DFT results

r²SCAN+rVV10 gives Co₂PtTe₆ [No. 162] a net magnetic moment of 0.00 μB per atom.